Calculated properties

According to PET-OMat-S (machine-learned potential), YHfSb [P4/nmm] has an isotropic shear modulus μ (Hill approximation) of 36.27 GPa, a Hill-averaged Young's modulus of 94.50 GPa, an elastic modulus C11 of 103.6 GPa, an elastic modulus C12 of 76.24 GPa, an elastic modulus C13 of 52.77 GPa and an elastic modulus C33 of 149.6 GPa.

At the DFT (LDA) level, a sheet of BiSb3Se4Te2 [Cm] (3 layers) (remark: doubtful) shows a CBM depth below vacuum of 5.12 eV.

At the DFT (LDA) level, a neutral gallium-on-sulfur antisite in a sheet of ordered GaTe0.5S0.5 (48-atom simulation cell) (remark: doubtful) shows an electron work function of 5.17 eV.

According to DFT-r2SCAN, an iridium substitutional on gallium in GaAs (1 out of 16) has a substitutional energy of 2.27 eV.